[optB88-vdW] Hf4Se (I-42d): density of states within about 0.2 eV of the Fermi energy = 0.357 states/eV per atom
[DFT-HSE06] Zr3Ir2RhGa3 (P-62m), (10-10) surface, 18.6 Å film (remark: doubtful): density of states within about 0.2 eV of the Fermi energy = 0.457 states/eV per atom
[DFT (LDA)] TiSi (Cmmm), (010) surface, 10.3 Å film: density of states within about 0.2 eV of the Fermi energy = 0.776 states/eV per atom
[r2SCAN+D4] Ag5Cu2 (C2/m), (100) surface, 14.2 Å film: density of states within about 0.2 eV of the Fermi energy = 0.284 states/eV per atom
[r2SCAN+rVV10] NbRuNiAl (I-4m2), (100) surface plane, 6.0 Å thin film: density of states within about 0.2 eV of the Fermi energy = 0.749 states/eV per atom
[DFT-r2SCAN] CoRhAs2 (P2_1/m), (010) surface plane, 5.3 Å thin film (remark: doubtful): density of states within about 0.2 eV of the Fermi energy = 0.637 states/eV per atom
[DFT-PBEsol] LaAuZn2In (I-4m2), (100) surface plane, 4.4 Å thin film (remark: doubtful): density of states within about 0.2 eV of the Fermi energy = 0.722 states/eV per atom
[MGGAC] PtPd2Au (C2/m): density of states within about 0.2 eV of the Fermi energy = 1.229 states/eV per atom, mean Fermi speed = 3.215 10⁵ m/s
[TM] YPo (Fm-3m), (001) surface plane, 15.6 Å thin film: density of states within about 0.2 eV of the Fermi energy = 0.423 states/eV per atom
[DFT-PBEsol] Co2Pt3 (I4/mmm), (110) surface, 5.7 Å film: density of states within about 0.2 eV of the Fermi energy = 1.504 states/eV per atom, degree of spin polarisation around EF = -47.92 %, maximum atom-resolved spin moment = 2.080 Bohr magnetons
[HSE12s] TaNb2Mo5 (I4/mmm): density of states within about 0.2 eV of the Fermi energy = 0.459 states/eV per atom
[DFT-PBEsol] CaY2Pd (P4/mmm), (110) surface plane, 5.0 Å thin film: density of states within about 0.2 eV of the Fermi energy = 1.078 states/eV per atom
[DFT-HSE06] NbRh (P2/m), (001) surface plane, 11.3 Å thin film: density of states within about 0.2 eV of the Fermi energy = 0.571 states/eV per atom
[BEEF-vdW] MoNi2Zn (P4/mmm), (110) surface plane, 5.6 Å thin film (remark: doubtful): density of states within about 0.2 eV of the Fermi energy = 0.920 states/eV per atom
[r2SCAN+rVV10] WAl (Fd-3m), (001) surface plane, 10.9 Å thin film (remark: doubtful): density of states within about 0.2 eV of the Fermi energy = 0.543 states/eV per atom
[DFT-r2SCAN] Sr5CaZn4 (P4/mmm), (101) surface plane, 11.3 Å thin film: density of states within about 0.2 eV of the Fermi energy = 0.878 states/eV per atom
[DFT-PBEsol] Sc2ZrN3 (P-3m1): density of states within about 0.2 eV of the Fermi energy = 0.172 states/eV per atom, isotropic shear modulus μ (Hill approximation) = 174.2 GPa, polycrystalline Young's modulus (Hill) = 417.4 GPa, elastic constant C11 = 463.3 GPa, elastic constant C12 = 112.6 GPa, elastic constant C13 = 118.4 GPa
[DFT-PBEsol] WPt4 (I4/m), (110) surface, 13.2 Å film: density of states within about 0.2 eV of the Fermi energy = 0.848 states/eV per atom
[PBEsol+SOC] GdGa2 (P6/mmm), (11-20) surface, 8.4 Å film: density of states within about 0.2 eV of the Fermi energy = 0.948 states/eV per atom, maximum atom-resolved spin moment = 6.804 Bohr magnetons, max. abs. orbital moment on a single atom = 0.127 Bohr magnetons
[DFT-PBEsol] LaCu2Zn4 (I4/mmm), (101) surface, 8.0 Å film: density of states within about 0.2 eV of the Fermi energy = 0.568 states/eV per atom
[DFT (LDA)] Ti7Cr6 (R-3m), (10-11) surface plane, 12.3 Å thin film: density of states within about 0.2 eV of the Fermi energy = 1.199 states/eV per atom
[DFT-HSE06] Mn3Co7 (P4/mmm), (101) surface, 4.8 Å film (remark: not the ground state; doubtful): density of states within about 0.2 eV of the Fermi energy = 0.238 states/eV per atom, degree of spin polarisation around EF = 4.75 %
[BLYP] ScRhAu2 (I-4m2), (100) surface plane, 6.1 Å thin film: density of states within about 0.2 eV of the Fermi energy = 0.587 states/eV per atom
[DFT-HSE06] MgInSnBi (P4mm), (110) surface plane, 14.6 Å thin film (remark: doubtful): density of states within about 0.2 eV of the Fermi energy = 0.361 states/eV per atom
[r2SCAN+rVV10] CoAgAl2 (I-4m2), (100) surface, 7.3 Å film: density of states within about 0.2 eV of the Fermi energy = 0.585 states/eV per atom
[DFT-r2SCAN] FePt2Ni (I-4m2), (100) surface plane, 9.3 Å thin film: density of states within about 0.2 eV of the Fermi energy = 0.794 states/eV per atom, degree of spin polarisation around EF = -53.81 %, maximum atom-resolved spin moment = 3.452 Bohr magnetons
[DFT-PBEsol] TaPd3 (P6_3/mmc), (10-10) surface plane, 14.2 Å thin film: density of states within about 0.2 eV of the Fermi energy = 0.605 states/eV per atom
[r2SCAN-L] lutetium polonide (LuPo) (Fm-3m): density of states within about 0.2 eV of the Fermi energy = 0.687 states/eV per atom, mean Fermi speed = 6.771 10⁵ m/s
[DFT-PBEsol] ZrNi2Al5 (I4/mmm), (100) surface plane, 4.0 Å thin film: density of states within about 0.2 eV of the Fermi energy = 0.850 states/eV per atom
[optB88-vdW] MgVRu2 (P4/mmm): density of states within about 0.2 eV of the Fermi energy = 0.650 states/eV per atom, mean Fermi speed = 3.946 10⁵ m/s
[HSE12s] NpAs2 (P4/nmm): density of states within about 0.2 eV of the Fermi energy = 0.268 states/eV per atom, degree of spin polarisation around EF = 12.58 %, maximum atom-resolved spin moment = 2.968 Bohr magnetons; vs expt.: ordered moment = 1.45 μB (single crystal, for Np, ferromagnetic phase below 18 K, moments along c, neutron diffraction)
[vdW-DF-cx] Zr4NS, slab model of the (110) surface, approximately 8 Å in thickness, {100}-oriented with respect to the parent tetragonal axes: density of states within about 0.2 eV of the Fermi energy = 0.934 states/eV per atom